orthorhombic AgDySe2 (P2_12_12_1)
functional: r2SCAN shifted to the HSE06 gap
refractive index at long wavelengths: 2.72
electronic permittivity: 7.37
refractive index at 589 nm: 3.01
birefringence at long wavelengths: 0.089
birefringence at 589 nm: 0.094
onset of direct absorption at 1 per μm: 2.65 eV

cubic BiSnIr (F-43m)
functional: r2SCAN meta-GGA
absorption of a small sphere in water (400 to 700 nm): 18 μm²/μm³
absorption of a small sphere in water (700 to 1350 nm): 6.1 μm²/μm³

monoclinic PtHg2Tl2Br8 (C2/m)
functional: r2SCAN+rVV10
field gradient Vzz (Tl): -4.35 ×10²¹ V/m²
field gradient's asymmetry (Tl): 0.33

CoNiGa2 (P4/mmm)
functional: r2SCAN meta-GGA
interband ε2 (3 eV): 9.4
interband ε2 (5 eV): 11